Simulation summary

orthorhombic Ti4TaMo2Al9 (Pmmm)
functional: MACE-MPA-0 (machine-learned potential)
shear modulus (Hill average): 55.65 GPa
Young's modulus (Hill average): 149.4 GPa
highest zone-centre vibration of the computed cell: 328.9 cm⁻¹

zinc-blende CdTe (F-43m)
functional: DFT-PBEsol
shear modulus (Hill average): 14.16 GPa
Young's modulus (Hill average): 38.14 GPa
elastic constant C11: 52.85 GPa
elastic constant C12: 35.69 GPa
elastic constant C44: 19.81 GPa
Poisson's ratio (Hill average): 0.346
measured: shear modulus 14.2 GPa, Young's modulus 36.52 GPa (cubic), C11 53.6 GPa (300 K), C12 36.5 GPa (single crystal, 293 K, ultrasonic), C44 20 GPa (single crystal), Poisson's ratio 0.4

trigonal W2MoO9 (P-3m1)
functional: PET-OMAD-S (machine-learned potential)
shear modulus (Hill average): 120.5 GPa
Young's modulus (Hill average): 307.0 GPa
elastic constant C11: 382.4 GPa
elastic constant C12: 114.4 GPa
elastic constant C13: 183.7 GPa
elastic constant C33: 313.1 GPa

Ga4PAs2Sb (Cm)
functional: DFT-PBE
shear modulus (Hill average): 38.65 GPa
Young's modulus (Hill average): 95.02 GPa
Poisson's ratio (Hill average): 0.229
Vickers hardness (empirical estimate): 5.836 GPa
longitudinal speed of sound in a polycrystal: 4.719 km/s
transverse speed of sound in a polycrystal: 2.797 km/s

orthorhombic SnPbSi4Ge6 (C222)
functional: GFN1-xTB (tight binding)
shear modulus (Hill average): 29.72 GPa
Young's modulus (Hill average): 77.97 GPa
highest zone-centre vibration of the computed cell: 320.7 cm⁻¹

trigonal Al4In4Te2Se3S3 (P3m1)
functional: MACE-MPA-0+D3(BJ) (machine-learned potential)
shear modulus (Hill average): 16.19 GPa
Young's modulus (Hill average): 41.24 GPa
elastic constant C11: 64.22 GPa
elastic constant C12: 24.79 GPa
elastic constant C13: 13.80 GPa
elastic constant C33: 46.64 GPa

orthorhombic CoNi2Al2 (Imm2)
functional: EAM (force field)
remark: doubtful: it relaxed to a cell whose proportions differ from the given one's by over 8%
shear modulus (Hill average): 71.86 GPa
Young's modulus (Hill average): 189.9 GPa

monoclinic Si5C4Ge (Cm)
functional: PET-OMAD-S (machine-learned potential)
shear modulus (Hill average): 129.8 GPa
Young's modulus (Hill average): 311.7 GPa
Poisson's ratio (Hill average): 0.200
Vickers hardness (empirical estimate): 19.61 GPa

orthorhombic SiTeS (I212121)
functional: SevenNet-l3i5 (machine-learned potential)
shear modulus (Hill average): 12.09 GPa
Young's modulus (Hill average): 29.47 GPa
highest zone-centre vibration of the computed cell: 456.3 cm⁻¹
energy of mixing from SiS2 and SiTe2 in the I-42d structure: 33.67 meV/atom
Poisson's ratio (Hill average): 0.219
longitudinal speed of sound in a polycrystal: 3.086 km/s

trigonal Ti3CN2 (P-3m1)
functional: SevenNet-0 (machine-learned potential)
shear modulus (Hill average): 154.4 GPa
Young's modulus (Hill average): 394.1 GPa
elastic constant C11: 488.2 GPa
elastic constant C12: 179.5 GPa
elastic constant C13: 211.9 GPa
elastic constant C33: 456.0 GPa

rhombohedral Ni3Al4 (R-3m)
functional: PET-OMat-S (machine-learned potential)
shear modulus (Hill average): 47.04 GPa
Young's modulus (Hill average): 125.1 GPa
elastic constant C11: 167.3 GPa
elastic constant C12: 106.0 GPa
elastic constant C13: 68.74 GPa
elastic constant C33: 299.0 GPa

tetragonal AlBP2 (P-4m2)
functional: SevenNet-l3i5 (machine-learned potential)
shear modulus (Hill average): 58.54 GPa
Young's modulus (Hill average): 154.0 GPa
Poisson's ratio (Hill average): 0.315
longitudinal speed of sound in a polycrystal: 8.826 km/s
transverse speed of sound in a polycrystal: 4.584 km/s
elastic Debye temperature: 621.2 K

trigonal GaAl2AsSb2 (P3m1)
functional: PET-OMat-S (machine-learned potential)
shear modulus (Hill average): 30.86 GPa
Young's modulus (Hill average): 77.27 GPa
elastic constant C11: 97.60 GPa
elastic constant C12: 31.91 GPa
elastic constant C13: 25.17 GPa
elastic constant C33: 107.4 GPa

monoclinic Hf3Zr2SnO2 (C2)
functional: MACE-MPA-0 (machine-learned potential)
shear modulus (Hill average): 55.28 GPa
Young's modulus (Hill average): 146.7 GPa
highest zone-centre vibration of the computed cell: 394.9 cm⁻¹
Poisson's ratio (Hill average): 0.327
longitudinal speed of sound in a polycrystal: 4.610 km/s
transverse speed of sound in a polycrystal: 2.340 km/s

hexagonal Mg2Cl3Br (P-6m2)
functional: DFT-PBEsol
shear modulus (Hill average): 9.10 GPa
Young's modulus (Hill average): 25.16 GPa
elastic constant C11: 39.10 GPa
elastic constant C12: 37.06 GPa
elastic constant C13: 12.24 GPa

Fe2Ni2Tl2Te3S (C2)
functional: PET-OMat-S (machine-learned potential)
remark: not the ground state
shear modulus (Hill average): 10.12 GPa
Young's modulus (Hill average): 27.56 GPa
highest zone-centre vibration of the computed cell: 332.1 cm⁻¹
energy of mixing from FeNiTlS2 and FeNiTlTe2 in the I-4m2 structure: 6.014 meV/atom